Computed values

According to r2SCAN meta-GGA, P63mc 4H-SiC with 0.781% substitution of Si by P (3.8×10²⁰ cm⁻³) (periodic array of neutral dopants, site beside 4 C (quasi-cubic), at the undoped r2SCAN lattice, site symmetry 3m) (remark: not checked against measurements; another form is close in energy, and other methods may prefer it) has a c-axis lattice strain upon cell relaxation of -0.025 %, a basal-plane strain upon cell relaxation of -0.024 %, a fractional lattice constant change divided by dopant number density of -0.65 Å3 and a calculated band gap change due to dopant-induced lattice strain alone of 0.000 eV. At the r2SCAN meta-GGA level, Ta-doped ZnO (P63mc, 2.78% of Zn sites substituted, 1.2×10²¹ cm⁻³) (periodic array of neutral dopants, at the undoped r2SCAN lattice, site symmetry 3m) (remark: not checked against measurements) shows a c-axis lattice strain upon cell relaxation of 2.003 %, a basal-plane strain upon cell relaxation of -0.057 %, a fractional lattice constant change divided by dopant number density of 5.35 Å3 and a calculated band gap change due to dopant-induced lattice strain alone of -0.053 eV. According to r2SCAN meta-GGA, InGaZnO4 (space group R3m) doped with 3.1×10²¹ cm⁻³ S on 6.25% of the O sites (crystal with Ga and Zn in separate layers, periodic array of neutral dopants, site beside 1 Ga and 3 Zn, at the undoped r2SCAN lattice, site symmetry 3m) (remark: not checked against measurements; another form is close in energy, and other methods may prefer it) has a c-axis lattice strain upon cell relaxation of 2.058 %, a basal-plane strain upon cell relaxation of 0.845 %, a fractional lattice constant change divided by dopant number density of 4.07 Å3 and a calculated band gap change due to dopant-induced lattice strain alone of -0.165 eV. At the r2SCAN meta-GGA level, P63mc 4H-SiC with 0.781% substitution of C by Ge (3.8×10²⁰ cm⁻³) (periodic array of neutral dopants, site beside 4 Si (quasi-cubic), at the undoped r2SCAN lattice, site symmetry 3m) (remark: not checked against measurements; another form is close in energy, and other methods may prefer it) shows a c-axis lattice strain upon cell relaxation of 0.216 %, a basal-plane strain upon cell relaxation of 0.208 %, a fractional lattice constant change divided by dopant number density of 5.57 Å3 and a calculated band gap change due to dopant-induced lattice strain alone of 0.000 eV. At the r2SCAN meta-GGA level, 4H-SiC (P63mc) with B on 6.25% of the Si sites (3.0×10²¹ cm⁻³) (periodic array of neutral dopants, site beside 4 C (hexagonal), at the undoped r2SCAN lattice, site symmetry 3m) (remark: not checked against measurements; another form is close in energy, and other methods may prefer it) shows a c-axis lattice strain upon cell relaxation of -0.581 %, a basal-plane strain upon cell relaxation of -0.634 %, a fractional lattice constant change divided by dopant number density of -2.04 Å3 and a calculated band gap change due to dopant-induced lattice strain alone of -0.004 eV. At the r2SCAN meta-GGA level, 4H-SiC (P63mc) with Sn on 2.78% of the Si sites (1.3×10²¹ cm⁻³) (periodic array of neutral dopants, site beside 4 C (hexagonal), at the undoped r2SCAN lattice, site symmetry 3m) (remark: not checked against measurements; another form is close in energy, and other methods may prefer it) shows a c-axis lattice strain upon cell relaxation of 0.442 %, a basal-plane strain upon cell relaxation of 0.447 %, a fractional lattice constant change divided by dopant number density of 3.31 Å3 and a calculated band gap change due to dopant-induced lattice strain alone of 0.001 eV. At the r2SCAN meta-GGA level, gallium-doped Si3Ge (P-4m2) containing 7.5×10²⁰ cm⁻³ of substitutional Ga_Si (2.08% of that sublattice) (ordered alloy, periodic array of neutral dopants, site beside 2 Si and 2 Ge, at the undoped r2SCAN lattice, site symmetry mm2) (remark: not checked against measurements; another form is close in energy, and other methods may prefer it) shows a c-axis lattice strain upon cell relaxation of 0.119 %, a basal-plane strain upon cell relaxation of 0.043 %, a fractional lattice constant change divided by dopant number density of 0.91 Å3 and a calculated band gap change due to dopant-induced lattice strain alone of 0.001 eV.